We ran r2SCAN+U on BaZnCo2F8 [P-1] and found that its formation energy per atom is -2.79 eV/atom.
We ran r2SCAN on tetragonal ZnLa$_{8}$ [I4/mmm] and found that its NN La–Zn separation is 3.38 angstrom and its first-neighbor distance r(La–La) is 3.49 angstrom.